DFT results

DFT (LDA) predicts that Si incorporated on the As sublattice in chalcopyrite SnZnAs$_{2}$ (space group I$\bar{4}$2d) (substitution level 1/16) has a calculated energy gap between occupied and unoccupied states of 0.000 eV.
HSE06+D3(BJ) predicts that a neutral Te vacancy (5-fold site) in beta-TeI (space group C2/m) (24-atom cell) (remark: doubtful: the k-points may have missed a band edge, or a crossing of bands) has a calculated energy gap between occupied and unoccupied states of 0.132 eV.
DFT-r2SCAN predicts that tetragonal Ba2MnWO6 (space group #139) (remark: not the ground state) has a calculated energy gap between occupied and unoccupied states of 0.728 eV.
DFT-HSE06 predicts that P incorporated on the C sublattice (next to 1 H) in ZnC$_{4}$H$_{2}$O$_{4}$ (space group C2/c) (substitution level 1/16) has a calculated energy gap between occupied and unoccupied states of 2.157 eV, a net spin magnetization integrated over the cell of 1 μB and a maximum local spin moment of 0.155 μB.
WC gives Sn incorporated on the Tl sublattice in TlAgNa$_{2}$F$_{6}$ (space group R3) (substitution level 1/4) a calculated energy gap between occupied and unoccupied states of 0.000 eV.
DFT-HSE06 gives a neutral Si monovacancy (site 1 of 2) in SnSiGe$_{2}$ (space group C222) (cell size N$_{atoms}$ = 24) a calculated energy gap between occupied and unoccupied states of 0.000 eV.
DFT-HSE06 predicts that Bi incorporated on the Te sublattice (site 1 of 3) in Cd$_{7}$S$_{3}$SeTe$_{3}$ (space group Cm) (substitution level 1/9) has a calculated energy gap between occupied and unoccupied states of 0.000 eV.
DFT-HSE06 gives Al$_{3}$Ga$_{5}$N$_{4}$P$_{4}$ (space group R3m) a calculated energy gap between occupied and unoccupied states of 0.000 eV.
DFT-HSE06 predicts that Ga incorporated on the Sn sublattice (site 1 of 5) in Sn$_{5}$Ge$_{2}$Si$_{5}$ (space group P1) (substitution level 1/10) has a calculated energy gap between occupied and unoccupied states of 0.000 eV.
DFT-r2SCAN gives Ir incorporated on the W sublattice in WBaO$_{4}$ (space group C2/c) (substitution level 1/4) a calculated energy gap between occupied and unoccupied states of 0.716 eV.
DFT-HSE06 predicts that Bi incorporated on the Te sublattice in SbGaS$_{2}$Te (space group Cc) (substitution level 1/6) has a calculated energy gap between occupied and unoccupied states of 0.000 eV.
rMS-RPBEl gives P substituting for S (next to 4 Sn and 2 Sr) in SrSnS2 (space group Pmc21) (1 in 16) a calculated energy gap between occupied and unoccupied states of 0.000 eV.